DFT results

MoCr2Si6 (C222) was studied in r2SCAN meta-GGA, where its zz component of the Mo electric-field-gradient tensor in its principal axis system equals -4.76 ×10²¹ V/m², its asymmetry parameter of the electric field gradient at Mo equals 0.78, its magnitude of e²qQ/h at the Mo site equals 2.53 MHz, its highest Mo NQR frequency equals 0.695 MHz, its zz component of the Cr electric-field-gradient tensor in its principal axis system equals -1.03 ×10²¹ V/m² and its asymmetry parameter of the electric field gradient at Cr equals 0.94.
MgZrTi$_3$S$_8$ (R-3m) was studied in r2SCAN meta-GGA, where its 4d orbital population per Zr atom (occupied states) equals 2.7, its 3d orbital population per Ti atom (occupied states) equals 2.6, its occupied Ti 3d band center relative to the Fermi level equals -3.35 eV, its 3p orbital population per S atom (occupied states) equals 4.7 and its occupied S 3p band center relative to the Fermi level equals -3.69 eV.
BaSrPt2Ga4 (Amm2) was studied in r2SCAN meta-GGA, where its real dielectric function ε$_1$(633 nm) equals -7.0 and its imaginary permittivity ε″ at 633 nm equals 15.
NaTiSbO5 (C2/c) was studied in r²SCAN shifted to the HSE06 gap, where its RI at 589 nm (vibration direction 19° from a) equals 1.85, its n(589 nm) at 42° from c equals 1.88 and its refractive index n$_b$ at 589 nm equals 1.92.